Simulation summary

According to HSE06 hybrid DFT, the (11-20) surface of CdZn3S2Te2 (P3m1) (8.3 Å film) has an E$_{vac}$ − E$_{CBM}$ of 3.4 eV.
According to HISS, the NaAg$_{2}$Cl$_{3}$ (100) surface (I4/mmm, No. 139) (7.8-Å-thick slab) has an E$_{vac}$ − E$_{CBM}$ of 3.0 eV.
According to HSE06 hybrid DFT, the (010) surface of Sn2BiSbTe5 (Cm) (12.4 Å film) has an E$_{vac}$ − E$_{CBM}$ of 3.8 eV.
According to TPSS, a two-dimensional structure of In$_{2}$Ga$_{2}$S$_{3}$Se (remark: doubtful) has an E$_{vac}$ − E$_{CBM}$ of 4.2 eV.
At the HSE06 hybrid DFT level, the TlSe-type InGaTe$_{2}$ (100) surface (4.1-Å-thick slab) shows an E$_{vac}$ − E$_{CBM}$ of 4.4 eV.
At the DFT (PBEsol) level, the YAl$_{3}$O$_{6}$ (100) surface (C2/c, No. 15) (9.6-Å-thick slab) shows an E$_{vac}$ − E$_{CBM}$ of 2.5 eV.
According to DFT (PBEsol), the MgCu$_{2}$SiSe$_{3}$Te (010) surface (Cm, No. 8) (16.3-Å-thick slab) has an E$_{vac}$ − E$_{CBM}$ of 4.1 eV.
At the DFT (PBEsol) level, the (010) surface of IrAsTe (Pca21) (12.3 Å film) shows an E$_{vac}$ − E$_{CBM}$ of 4.5 eV.
At the HLE17 level, the Al$_{5}$P$_{3}$As$_{2}$ (100) surface (C2, No. 5) (17.6-Å-thick slab) shows an E$_{vac}$ − E$_{CBM}$ of 5.2 eV.
According to DFT (PBEsol), the RbTlS (11-20) surface (P3m1, No. 156) (8.6-Å-thick slab) has an E$_{vac}$ − E$_{CBM}$ of 1.8 eV.
According to BLYP+D3, the InGa$_{3}$P$_{2}$As$_{2}$ (010) surface (Cm, No. 8) (4.0-Å-thick slab) has an E$_{vac}$ − E$_{CBM}$ of 3.2 eV.
At the DFT (PBEsol) level, the rock-salt radium oxide (110) surface (16.0-Å-thick slab) shows an E$_{vac}$ − E$_{CBM}$ of 1.2 eV.
At the HISS level, a (101) film of PtTe (about 14 Å thick, with Se for the outermost Te) shows an E$_{vac}$ − E$_{CBM}$ of 4.7 eV.
According to DFT (PBEsol), the SiSn (010) surface (Pnnm, No. 58) (12.7 Å layer with hydrogen surface passivation) has an E$_{vac}$ − E$_{CBM}$ of 3.6 eV.
According to r2SCAN meta-GGA, the orthorhombic potassium cyanide (001) surface (Pmmn, No. 59) (15.8-Å-thick slab) has an E$_{vac}$ − E$_{CBM}$ of 1.6 eV.
At the vdW-DF2 level, a two-dimensional structure of HfSeTe (P-3m1, No. 164) (2-layer slab) shows an E$_{vac}$ − E$_{CBM}$ of 5.0 eV.
According to r2SCAN+D3(BJ)-ATM, the (100) surface of Ag2InGaTe4 (I-42m) (12.5 Å film) has an E$_{vac}$ − E$_{CBM}$ of 4.0 eV.
At the SCAN+rVV10 level, the Ba$_{5}$SnS$_{6}$ (010) surface (C2/m, No. 12) (19.9-Å-thick slab) shows an E$_{vac}$ − E$_{CBM}$ of 1.2 eV.
According to r2SCAN+D3(BJ), a two-dimensional structure of ZrPt$_{4}$S$_{5}$Se$_{5}$ (Cm, No. 8) (2-layer slab) (remark: doubtful) has an E$_{vac}$ − E$_{CBM}$ of 5.0 eV.
At the DFT (PBEsol) level, the sodium aurate (100) surface (Cmcm, No. 63) (7.2-Å-thick slab) shows an E$_{vac}$ − E$_{CBM}$ of 3.8 eV.
At the rMS-RPBEl level, the (010) surface of Rb2LiAs (Cmcm) (20.5 Å film) shows an E$_{vac}$ − E$_{CBM}$ of 2.2 eV.
According to HSE06 hybrid DFT, the BaIrPdO$_{6}$ (11-20) surface (P312, No. 149) (7.8-Å-thick slab) (remark: doubtful: the run may have ended in a false, metastable or unconverged electronic or spin state) has an E$_{vac}$ − E$_{CBM}$ of 5.1 eV.
According to TASK, a (100)-oriented film of BeZn$_{2}$Te$_{3}$ (≈8-Å-thick layer, film plane {110} in the underlying cubic frame) has an E$_{vac}$ − E$_{CBM}$ of 2.4 eV.
At the r2SCAN meta-GGA level, the PbClI (100) surface (P4/nmm, No. 129) (9.5-Å-thick slab) shows an E$_{vac}$ − E$_{CBM}$ of 3.8 eV.